DFT results

With r²SCAN, we obtain for ordered Al1.5Ga0.5S3 (Cm) a formation energy per atom of -1.13 eV per atom.